Calculated properties

| Compound | Case | Method | Remark | Result |
|---|---|---|---|---|
| bare AlN(10-10) | reaction NH3(g) → NH2* + H* (dissociative adsorption; NH2 goes to the Al atom and H to the N atom) at two top atoms that surface each other across a trough (bare Al and bare N), 1.23 nm² surface cell | r2SCAN+rVV10 | - | Bader charge of the reacting Al atom at the transition state 2.50 e; Bader charge of the reacting H atom at the transition state 0.50 e |
| P-doped Ru(10-10) (one substitutional P in the topmost layer) | - | rev-vdW-DF2 | - | height h of P above the top atoms of the bare surface -0.24 angstrom; P displacement from the ideal lattice site 0.24 angstrom; shortest P–Ru distance 2.46 angstrom; Bader charge of the phosphorus atom -0.29 e; greatest distance moved by a host atom 0.10 angstrom |
| transition state of the gas-phase oxidative addition Rh(acac) + N2H4 → Rh(acac)(NH2)2 | triplet path; acac: acetylacetonate | ωB97X-D3(BJ) | - | N···N distance (breaking bond) 1.82 angstrom; Mayer bond order of the breaking N-N bond 0.66; Rh-N distance (shorter forming bond) 1.99 Å; Rh-N Mayer bond order (shorter forming bond) 0.65; Rh-N distance (longer forming bond) 2.11 Å; Rh-N Mayer bond order (longer forming bond) 0.58 |
| amorphous HfO2 film surface with an areal OH density of 6.7/nm² | (cyclopentadienyl)tris(dimethylamido)hafnium adsorbed on a full inhibitor layer of butylamine (bound by BuNH2 + OH* → C4H10N* + H2O; 4.2 per nm²), less one molecule per cell,, 1.19 nm² supercell | transition-state theory on rev-vdW-DF2//r2SCAN+rVV10 | not checked against measurements; one patch of a glass that a learned potential made; with estimated vibrations | common logarithm of k_des in s⁻¹ for the molecularly adsorbed species leaving intact at 150 °C 11.8 |
| reactant complex of the gas-phase oxidative addition Rh(C2H4)Cp + CH3CH2I → Rh(C2H4)(C2H5)CpI | multiplicity = 1 | PW6B95-D3(BJ)//ωB97X-D3(BJ) | not checked against measurements | enthalpy change from the free reactants at 298 K -92.7 kJ/mol |
| amorphous In-Ga-Zn oxide (In:Ga:Zn = 1:2:1) | O atom (bonded to 1 In and 2 Ga; to 1 In and 3 Ga without the defect; 2.55 Å from the defect) at interstitial H (charge -1; as H on metal; nearest metals Zn at 1.6 Å, Ga at 1.8 Å, In at 3.1 Å, Ga at 3.2 Å and Ga at 3.2 Å) | DFT (r2SCAN) | such values missed their lab check; a learned potential made the glass; usually not the lowest form at this charge | C_Q(¹⁷O) 4.36 MHz; quadrupole asymmetry parameter η 0.67 |
| bixbyite yttrium oxide | Cu_Y center, Wyckoff 8a site, 6-fold coordinated by O, mean neighbour distance 2.28 Å | hybrid DFT (HSE06) | the carriers may be the host's own; a charge may not be stable; this method missed its lab check | most positive stable charge 2 e |
| pristine C54 TiSi2(001) | C atom (bonded to 3 H and Pt; one of 2 alike) of intact adsorbed Pt(MeCp)Me3, surface concentration Γ = 0.64 nm⁻² | r2SCAN+rVV10 | the thin slab distorts; the surface is metastable, as it has a lower form; partly dissociated, with a bond stretched by over 18%; at best metastable, as a reacted form is lower | minimum bond distance r_min(C–H) 1.08 angstrom; longest C–H bond 1.09 angstrom; C-Pt bond distance 2.18 angstrom; height above the topmost non-hydrogen atom of the adsorbate-free surface 3.5 angstrom |